{"compound": "RhTc₃", "space_group": "Pmm2, #25", "method": "r2SCAN", "ΔHf [eV atom⁻¹]": -0.12}
{"compound": "FeCa₂N₂", "space_group": "C2/m, #12", "method": "PBE", "ΔHf [eV atom⁻¹]": -0.73}
{"compound": "Ni₆BP₂", "space_group": "I4/mmm, #139", "method": "r2SCAN", "ΔHf [eV atom⁻¹]": -0.41}
{"compound": "TcTiPb₂O₆", "space_group": "Pma2, #28", "method": "r2SCAN", "ΔHf [eV atom⁻¹]": -2.01}
{"compound": "TaZrN₂", "space_group": "P6₃/mmc, #194", "method": "PBE", "ΔHf [eV atom⁻¹]": -1.33}
{"compound": "MoTaN₂", "space_group": "P4/mmm, #123", "method": "PBE", "ΔHf [eV atom⁻¹]": -0.47}
{"compound": "Si(BO3)Cl", "space_group": "R3", "method": "optB86b-vdW", "ΔHf [eV atom⁻¹]": -2.37}
{"compound": "PCl₄", "space_group": "Cm, #8", "method": "r²SCAN+D4", "ΔHf [eV atom⁻¹]": -0.78}
{"compound": "rhodium vanadate", "space_group": "P-42₁m, #113", "method": "r²SCAN+rVV10", "ΔHf [eV atom⁻¹]": -1.89}
{"compound": "Ta₅BAs₃", "space_group": "P6₃/mcm, #193", "method": "PBE", "ΔHf [eV atom⁻¹]": -0.36}
{"compound": "Co₂Fe₂B₃P", "space_group": "P2₁/m, #11", "method": "r2SCAN", "ΔHf [eV atom⁻¹]": -0.23}
{"compound": "Y₂LaC₆", "space_group": "C2/m, #12", "method": "r2SCAN", "ΔHf [eV atom⁻¹]": -0.34}
{"compound": "MnCu₃Pb₄O₁₂", "space_group": "R3, #146", "method": "r2SCAN", "ΔHf [eV atom⁻¹]": -1.03}
{"compound": "CoNiF₆", "space_group": "R-3, #148", "method": "r2SCAN", "ΔHf [eV atom⁻¹]": -2.05}
{"compound": "MnMgCl₄", "space_group": "P2/m, #10", "method": "r²SCAN+U", "ΔHf [eV atom⁻¹]": -1.89}
{"compound": "KSbSe₂", "space_group": "P2/c, #13", "method": "PBE", "ΔHf [eV atom⁻¹]": -0.71}
{"compound": "Sb₂AsBr₂", "space_group": "C2/m, #12", "method": "r²SCAN+rVV10", "ΔHf [eV atom⁻¹]": -0.31}
{"compound": "cubic double perovskite InCs₂SbBr₆", "method": "r2SCAN", "ΔHf [eV atom⁻¹]": -1.29}
{"compound": "NbK₂SbO₆", "space_group": "Fm-3m, #225", "method": "PBE", "ΔHf [eV atom⁻¹]": -2.01}
{"compound": "Heusler InAg₂Y", "method": "PBE", "ΔHf [eV atom⁻¹]": -0.39}
{"compound": "MgIn2S4", "space_group": "P3m1", "method": "r2SCAN", "ΔHf [eV atom⁻¹]": -0.97}
{"compound": "RuMn₂Ca₄O₉", "space_group": "P1, #1", "method": "r²SCAN+U", "ΔHf [eV atom⁻¹]": -2.49}
{"compound": "PaTlF₆", "space_group": "R-3m, #166", "method": "r2SCAN", "ΔHf [eV atom⁻¹]": -3.53}
{"compound": "ordered Cs₀.₂₅Li₀.₇₅Cl", "space_group": "I-4m2, #119", "method": "r2SCAN", "ΔHf [eV atom⁻¹]": -2.10}